With MS2, we obtain for a zinc-for-aluminum substitution in RhCuAl4 (I422) (1 in 16) (remark: doubtful: it includes the strain energy of another functional's geometry) a substitution energy of 0.6 eV.

With PBEsol, we obtain for the TiVC2(110) surface (P4/mmm) (8.4 Å film) a DOS near E_F (about ±0.2 eV) of 0.321 states/eV per atom.

Calculations on ordered CdSe0.75S0.25 (P-43m) with PBEsol yield a maximum zone-centre phonon frequency ω_max of the modelled cell of 256.3 cm-1 and a ΔE_mix vs. F-43m CdS and F-43m CdSe of 4.231 meV per atom.

Calculations on a bismuth-for-strontium substitution in PbSrTi2O6 (P4mm) (1 in 4) with PBE yield an a of 3.918 Å, a cell parameter along the c axis of 8.524 Å, an average distance from the dopant site to its 12 nearest neighbors of 2.838 Å and a relative change in mean atomic volume of 3.625 %.

Calculations on the zinc-blende CdSe(110) surface (F-43m) (6.6 Å film) with LAK yield an ionization potential of 6.0 eV. In experiments on CdSe (wurtzite, P63mc), the ionisation energy is 6.62 eV ((110) face, photothreshold).

With PBE, we obtain for ordered Sn0.5Ge0.5 (R-3m) a DOS near E_F (about ±0.2 eV) of 0.193 states/eV per atom.

Calculations on BaSrTi2O6 (Cm) with PBEsol+U (remark: doubtful) yield a V/N of 12 Å³ per atom.

Calculations on the CoAg(11-20) surface (P-6m2) (6.7 Å film) with PBE (remark: doubtful: it includes the strain energy of another functional's geometry) yield a surface energy σ of 1.1 J/m^2.

With PBEsol, we obtain for the anatase-type SnO2(110) surface (4.3 Å film) an E_vac − E_CBM of 5.1 eV. Measurements on SnO2 (P42/mnm) find an electron affinity of 4.8 eV.

Calculations on a neutral As-on-Al antisite (site 2 of 2) in In2Al2BAs5 (P1) (30-atom cell, from the pure elements) with PBE (remark: doubtful: it includes the strain energy of another functional's geometry) yield a defect formation enthalpy ΔH_f of 2.2 eV.

With r2SCAN, we obtain for the (0001) surface of alpha-Ga2O3 (R-3c) (9.0 Å film) a mean NN distance of 1.878 Å, a film thickness (nucleus to nucleus) of 6.956 Å and a shortest nearest-neighbor distance of 1.779 Å.

With HSE06+D3(BJ), we obtain for Sc7AlN8 (C2/m) a calculated widest band gap in the vicinity of the Fermi level of 1.083 eV and a calculated HOMO-LUMO gap of 1.083 eV.

With PBEsol, we obtain for FePdSn2Pb2 (C2) an average distance from Pb to its 15 nearest neighbors of 3.299 Å and an average distance from Sn to its 15 nearest neighbors of 3.292 Å.

Calculations on the (100) surface of TiMoC (I-4m2) (4.3 Å film) with PBE yield a mean NN distance of 2.062 Å, a film thickness (nucleus to nucleus) of 2.582 Å and a shortest nearest-neighbor distance of 2.011 Å.

Calculations on Si2SnGe (P4/mmm) with AM05 yield a calculated band gap of 0.0 eV.

With HSE06@PBE, we obtain for the wurtzite GaAs(10-10) surface (P6_3mc) (13.8 Å film) an ionization potential of 5.2 eV. As measured, GaAs (phase not stated) has an ionisation energy of 5.47 eV (photothreshold).

Calculations on an oxygen-for-nitrogen substitution (4-fold site) in AlBN2 (Pm) (1 in 16) with SevenNet-l3i5 (machine-learned potential) (remark: doubtful) yield a substitution energy of -2.5 eV.

With PBE, we obtain for the (100) surface of InAl2P2As (Imm2) (8.0 Å film) (remark: doubtful: it includes the strain energy of another functional's geometry) a surface energy σ of 0.7 J/m^2.

With r2SCAN+rVV10, we obtain for a neutral tellurium-on-tungsten antisite defect in TaWS3Te (P3m1) (24-atom cell) a DOS near E_F (about ±0.4 eV) of 0.450 states/eV per atom.

Calculations on a 2D slab of BiSbSTe2 (C2/m) (2 layers) with LDA yield an ionization potential of 5.2 eV.

With PBEsol, we obtain for FeNi3B4 (Pm) a calculated band gap of 0.0 eV.

With PBEsol, we obtain for the ordered InP0.5Sb0.5(11-20) surface (R3m) (8.8 Å film) an E_vac − E_CBM of 3.9 eV.

With HSE06+D3(BJ), we obtain for a 2D slab of rhombohedral BiI3 (2 layers) an E_vac − E_CBM of 3.8 eV.

With HSE06@PBE, we obtain for a sheet of Ga2TeSe (P3m1) (1 layer) (remark: doubtful) an ionization potential of 5.8 eV.

With PBEsol, we obtain for a neutral yttrium-on-tantalum antisite defect in M'-YTaO4 (24-atom cell) a net magnetic moment of the simulation cell (spin only) of 2 μ_B and a maximum atom-resolved spin moment of 0.410 μ_B.

Calculations on an iron-for-manganese substitution (next to 8 Mn) in cubic Mn3Ga (Fm-3m) (1 in 24) with PBE (remark: not the ground state) yield a substitution energy of 0.0 eV.

Calculations on a niobium-for-zirconium substitution in baddeleyite (ZrO2) (25% Nb) with PBE yield an a of 5.154 Å, a lattice parameter b of 5.209 Å, a cell parameter along the c axis of 5.365 Å, an average distance from the dopant site to its 7 nearest neighbors of 2.136 Å and a relative change in mean atomic volume of -1.776 %.

With r2SCAN, we obtain for a bromine-for-oxygen substitution (next to 2 Ta and 1 W) in TaWO4 (Cmmm) (25% Br) a DOS near E_F (about ±0.4 eV) of 0.401 states/eV per atom.

Calculations on a copper-for-iridium substitution in Ru5Ir (R32) (1 in 4) with LAK (remark: doubtful: it includes the strain energy of another functional's geometry) yield a substitution energy of 1.2 eV.

Calculations on MgGe2O5 (P-1) with rigid-ion Morse (force field) yield a V/N of 11 Å³ per atom.

Calculations on the (0001) surface of beta-Ge3N4 (P63/m) (6.2 Å film) with HSE06@PBE yield a calculated band gap of 2.4 eV.

Calculations on IrCo2NiSi4 (Pm) with r2SCAN yield a DOS near E_F (about ±0.4 eV) of 0.336 states/eV per atom.